Calculations on C₁₅H₁₄O₂S (P-1) with r2SCAN+rVV10 yield an electron density-of-states effective mass of 7.7 m_e, an effective DOS N_c (T = 300 K) of 5.4e+20 per cm³, a ΔE to next CB of 0.20 eV, a hole effective mass of 7.5 m_e, an effective hole mass for density of states calculations of 8.9 m_e and an effective density of states for holes at T = 300 K of 6.6e+20 per cm³.
With r²SCAN, we obtain for HfNbB₄ (P6/mmm) a free-carrier plasma energy without interband screening of 7.01 eV, a smallest principal value of unscreened ħω_p of 6.64 eV, a lowest plasmon energy of 22.61 eV, a localised surface plasmon Q factor (−ε_1/ε_2) for 633 nm light of 0.45, a solar absorptivity of the opaque material of 36 % and a light transmittance τ_v of a 10 nm layer of 32 %.
Calculations on Rb₂La₂TiS₆ (C2/m) with r2SCAN+rVV10 shifted to the HSE06 gap yield a static index of refraction (electronic only) of 2.29, a high-frequency dielectric constant of 5.24, a n(589 nm) of 2.53, an optical birefringence (λ → ∞) of 0.210, a Δn(589 nm) of 0.344 and a photon energy hν at the 1 per micron onset of direct absorption of 2.71 eV.
Calculations on La6RuSe5 (C2/m) with r2SCAN+rVV10 yield a partial DOS of La 5d states at E_F per eV and La atom of 1.11, a partial DOS of La 4f states at E_F per eV and La atom of 0.13, a partial DOS of Ru 4d states at E_F per eV and Ru atom of 0.47 and a partial DOS of Se 4p states at E_F per eV and Se atom of 0.073.
Calculations on YRh₆P₄ (P-6) with r²SCAN yield a free-carrier plasma energy without interband screening of 2.13 eV, a smallest principal value of unscreened ħω_p of 1.54 eV, a lowest plasmon energy of 21.54 eV, a solar absorptivity of the opaque material of 49 %, a light transmittance τ_v of a 10 nm layer of 20 % and a spectral extent of optical hyperbolicity of 0.00 eV.
With r²SCAN, we obtain for NaInS₂ (R-3m) an electron mass m* in the basal (ab) plane of 0.38 m_e and an electron effective mass along [001] of 0.63 m_e.
With r²SCAN, we obtain for La₂Rh₄AgSb₃ (P-4m2) a reflectance at 450 nm of 48 %, a reflectance at 550 nm of 49 %, a reflectance at 633 nm of 45 % and a reflectance at 650 nm of 46 %.
With r2SCAN+rVV10, we obtain for In2Ta3Se6 (P-6m2) an interband imaginary permittivity ε″ at 0.5 eV of 33, an interband imaginary permittivity ε″ at 0.75 eV of 24, an interband imaginary permittivity ε″ at 1 eV of 14, an interband imaginary permittivity ε″ at 1.25 eV of 10, an interband imaginary permittivity ε″ at 1.5 eV of 4.5 and an interband imaginary permittivity ε″ at 2 eV of 8.2.
Calculations on K₂ErBiTe₄ (P2/m) with r2SCAN+rVV10 yield a b-axis hole effective mass of 0.38 m_e, an effective hole mass along a direction 7° from the a axis of 2.4 m_e and an effective mass of holes at 7° to the ab-plane normal of 5.3 m_e.
Calculations on BaCu₂SnGe (P4/nmm) with r²SCAN yield a N(E_F) including spin-orbit coupling of 0.48 per eV per atom.
Calculations on Ca₂Ni₄Sb₃As (P-4m2) with r²SCAN yield a CIELAB lightness L* of 70, a CIELAB a* (+ red, − green) of 6, a CIELAB yellow-blue coordinate b* of 8 and a chroma in the CIE L*a*b* colour space of 10.
Calculations on AgZnAl (Imm2) with r²SCAN yield a CIELAB lightness L* of 90, a CIELAB a* (+ red, − green) of -1, a CIELAB yellow-blue coordinate b* of 4 and a chroma in the CIE L*a*b* colour space of 4.